We ran DFT (r2SCAN) on Cu diffusion along the coincidence interface of Rh(111) with β-Si3N4(0001) (matched at 25:3 surface cells, rotated by 30°, Si3N4 strained by 2% and 2%) (remark: this method missed its lab check; an idealized interface) and found that its Cu_Rh–V_Rh pair migration barrier along [-101] is 1.92 eV, its Cu_Rh–V_Rh pair migration barrier along [1-21] is 1.92 eV, its Em^[-101] (Cu interstitial/interstitialcy) is 2.23 eV and its Em^[1-21] (Cu interstitial/interstitialcy) is 2.23 eV.